Calculations on an In atom (with a share of the trapped electrons; neighbours O at 2.07, 2.28, 2.29 and 2.37 Å; nearest metal Zn at 2.73 Å; 2.83 Å from the defect) at interstitial H (charge -1; as a hydroxyl; nearest metals Zn at 2.4 Å, Ga at 2.4 Å, Ga at 2.5 Å, Ga at 2.6 Å and In at 2.7 Å) in low-density amorphous InGaZnO₄ (5.53 g/cm³) with HSE06 ΔSCF on r2SCAN geometries (remark: not checked against measurements; a learned potential made the glass; metals trap two of the electrons, and in HSE06 such forms are almost never as stable as charge +1; includes a lasting rearrangement of the glass; without the cell's charged background, about 0.2 eV higher per unit of positive charge) yield a core-level In 3d binding-energy shift (relative to its element's mean in the defect-free film) of -0.51 eV.